First-principles data

bromine(III) fluoride [Cmc2₁, No. 36] by HSE06@PBE -> calculated minimum direct band gap 3.948 eV
SiSSe [P3m1, No. 156] by HSE -> calculated minimum direct band gap 2.277 eV
Sb₄SSe₃I₄ [Pm, No. 6] by PBE0 -> calculated minimum direct band gap 2.603 eV
SiGe [P2₁/m, No. 11] by GW (G0W0@PBE) -> calculated minimum direct band gap 1.083 eV